crystal, space group, system, functional, remark, electron effective mass [m_e]
K2HgF4, I4/mmm, -, LDA, -, 0.63
Cd4HfSnO8, P2/m, at 2.5 GPa, r2SCAN, -, 0.23
HgCdSSe, P3m1, -, r²SCAN+D3(BJ), -, 0.04
Pb3Zr2SnO9, Cm, -, SCAN, -, 0.37
ordered WSe1.5S0.5, -, "2D sheet, +3% uniaxial strain along a shortest lattice vector, other dimensions held", GFN1-xTB (tight binding), -, 0.42
NaLiS2, P3m1, +0.5% biaxial strain in the (0001) plane, PBEsol+D3, -, 0.54
Hf2SnSiO8, I-4m2, +1.5% biaxial strain in the (001) plane, LAK, -, 0.57
La2YAl3O9, P4/mmm, -, r2SCAN, -, 0.54
Pb3ZrTi2O9, Pm, +1.5% biaxial strain in the (001) plane, PBEsol, doubtful, 1.01
SeSi3O8, C2, -, PBE, doubtful, 8.16
ordered Cd0.875Zn0.125S, P3m1, -0.8% biaxial strain in the (11-20) plane, PBEsol, -, 0.13
CdZnW2O8, P2, -, PBEsol, doubtful, 1.90